Q: What does HSE06 give for RbAsCl$_{3}$F in P1 (remark: doubtful: it includes the strain energy of another functional's geometry)?
A: The energy of mixing from RbAsF4 and RbAsCl4 in the C2 structure is -7.162 meV/atom.

Task: estimate the PBEsol result for Rb2As2Cl3F5 in P1 (remark: doubtful: the cell and its end members may not have kept one structure).
Answer: energy of mixing from RbAsF4 and RbAsCl4 in the C2 structure 0.681 meV/atom